DFT-PBE predicts that a sheet of Hf$_{3}$S$_{4}$Se$_{2}$ has an a-axis lattice constant of 3.694 Å, a b-axis lattice constant of 19.14 Å and a z$_{max}$ − z$_{min}$ of the atomic positions of 3.068 Å.
DFT-PBE predicts that ordered Ta$_{0.25}$Nb$_{0.75}$AsO$_{5}$ [Pm, no. 6] has a volume of 16.3 A^3/atom.
DFT-PBEsol gives WSiC2 [P63mc] a mean density of states in a window of roughly ±0.4 eV centred on E$_{F}$ of 0.390 states/eV per atom.
Measurements on Si0.5Ge0.5 (alloy, amorphous) find an optical gap of 1.43 eV (film, hydrogenated a-Si,Ge:H, about 50 at.% Ge, magnetron sputtered, Tauc plot). TPSS predicts that ordered Si$_{0.5}$Ge$_{0.5}$ [Pmma, no. 51] has a calculated E$_{g}$ of 0.35 eV.